When BaVN3 (Cmcm) (pressure: 8 GPa) is calculated with r2SCAN+SOC, the volume per atom is 15 Å³ per atom.
We ran HISS on ZrTa3Ge2 (Fmm2) and found that its volume per atom is 17 Å³ per atom.